F_O in amorphous In-Ga-Zn-O (In:Ga:Zn = 10:1:1) (at an O site originally bonded to Ga at 1.87 Å, In at 2.19 Å, In at 2.31 Å) was studied in r²SCAN (remark: a learned potential made the glass; not checked against measurements; one site in one model), where its reaction energy of filling the O vacancy (negative if favourable) (from ½F2, charge 0 when empty and +1 when filled, Fermi level at the conduction band minimum) equals -5.58 eV and its reaction energy of filling the O vacancy (negative if favourable) (from ½F2, charge +2 when empty and +1 when filled, Fermi level at the conduction band minimum) equals -4.54 eV. Zn/Si co-substituted wurtzite Al0.67Sc0.33N with cation-site fractions of 4.17% Zn and 4.17% Si (stress-free, one quasi-random Al28Sc16Si2Zn2N48 cell, single domain) was studied in HSE (remark: the same calculation in r2SCAN+rVV10 missed its lab check), where its piezoelectric constant d33 equals 21.9 pm/V, its piezoelectric constant d31 equals -7.9 pm/V, its piezoelectric constant d15 equals -2.5 pm/V and its piezoelectric constant d33,f of a clamped film (along c) equals 11.83 pm/V.